Computed values

According to LDA on r²SCAN+rVV10 geometries, a free-standing (001) film of 6 cation layers cut from monoclinic (P21/c) ZrO2 (2×1 cell, bare, doped with 1 Nb for Zr and 1 N for O per 54 Å² cell, dopants in the middle layers) (remark: not checked against measurements) has a Nb doping energy relative to monoclinic NbON as reactant and monoclinic ZrO₂ as product of 0.614 eV per Nb and an absolute change in vacuum-level offset upon doping of 0.16 eV.